DFT results

Task: estimate the r²SCAN+rVV10 result for ferroelectric t-PbZr0.5Ti0.5O3(001) (P4mm) between (001)-oriented chromium plates with no voltage across them (17 cation planes thick, ending in PbO, ordered alloy, bcc Cr strained to fit the film, abrupt single-domain model) (remark: not checked against measurements; sensitive to spin; a band edge is near the Fermi level in r2SCAN+rVV10, so carriers may spill into the film).
Answer: electric displacement field in the film's middle 86.9 μC/cm²

Task: estimate the r²SCAN+rVV10 result for a ferroelectric Pca2_1 Hf0.5Zr0.5O2(001) film sandwiched between Mo(110) electrodes under short-circuit conditions (8 cation planes thick, ordered alloy, bcc Mo strained to fit the film, abrupt single-domain model, polarization counted from cubic fluorite, with Mo in place of all the outermost cations and 1 O added for each outermost cation at its top interface, polarized away from the top interface) (remark: not checked against measurements; sensitive to spin; the film became distorted at an interface).
Answer: electric displacement field in the film's middle 38.1 μC/cm²

Q: What does r²SCAN+rVV10 give for a shorted capacitor of polar (Pca21) Hf0.5Zr0.5O2 (001) between Ti-ended TiN(111) electrodes (8 cation planes thick, ordered alloy, rock-salt TiN strained to fit the film, abrupt single-domain model, polarization counted from cubic fluorite, with La in place of all the outermost cations and 1/2 O removed for each outermost cation at its top interface, polarized toward the top interface) (remark: not checked against measurements; sensitive to spin)?
A: The electric displacement field in the film's middle is 54.4 μC/cm².